First-principles data

Compound & Symmetry & System & Method & Frequency below which heat is carried (50%) [cm-1] & Frequency below which heat is carried (90%) [cm-1] \\
\hline
Sc2Te3 & R-3 & at 300 K & r2SCAN+rVV10 & 39 & 80 \\
spinel Fe₂MnO₄ & Fd3̄m & for T = 300 K & r2SCAN+U & 63 & 168 \\
Gd2S3-type Y₂O₃ & - & for T = 300 K & r2SCAN meta-GGA & 95 & 263 \\
AlSr₂BaO₄F & I4/mcm & for T = 300 K & r2SCAN meta-GGA & 64 & 284 \\
FeSbSe & P21/c & at 300 K & r2SCAN meta-GGA & 70 & 132 \\
BiCa₄NTe & Cmcm & for T = 300 K & r2SCAN+rVV10 & 37 & 200 \\
BiY₂O₂ & I4/mmm & for T = 600 K & r2SCAN meta-GGA & 161 & 492 \\
γ-Y₂Si₂O₇ & P2₁/c & for T = 300 K & r2SCAN meta-GGA & 69 & 206 \\
NbFeS₅ & P2₁/m & for T = 300 K & r2SCAN+rVV10 & 54 & 164 \\
Cd₂GeSiAs₄ & I4̄ & for T = 300 K & r2SCAN+rVV10 & 30 & 81 \\
WFeSi & F-43m & at 600 K & r2SCAN meta-GGA & 88 & 191 \\
Bi3InTe6 & R3m & at 300 K & r2SCAN+rVV10 & 25 & 85 \\
NbCrO₄ & I4₁md & for T = 300 K & r2SCAN+U & 92 & 247 \\
ZnCN2 & I-42d & at 600 K & r2SCAN meta-GGA & 54 & 125 \\
paracostibite (CoSbS) & - & for T = 600 K & r2SCAN meta-GGA & 68 & 134 \\
K₂Zn₃Se₄O₁₂ & C2/c & for T = 300 K & r2SCAN meta-GGA & 32 & 96 \\
Sr2CaAl2P4 & C2/m & at 300 K & r2SCAN meta-GGA & 65 & 203 \\
MgSc2Te4 & Fd-3m & at 300 K & r2SCAN+rVV10 & 30 & 75 \\
Gd2SiO4Te & Pbcm & at 300 K & r2SCAN meta-GGA & 59 & 169 \\
MnO2 & P42/m & at 300 K & r2SCAN+U & 100 & 269 \\
α-Al₄SiC₄ & - & for T = 600 K & r2SCAN meta-GGA & 172 & 391 \\
Sn₂BaO₃ & C2 & for T = 300 K & r2SCAN meta-GGA & 29 & 143 \\
SrAuF4 & I4/mcm & at 300 K & r2SCAN meta-GGA & 39 & 121 \\
AlNiAgF₆ & P3̄1c & for T = 600 K & r2SCAN+U & 59 & 262 \\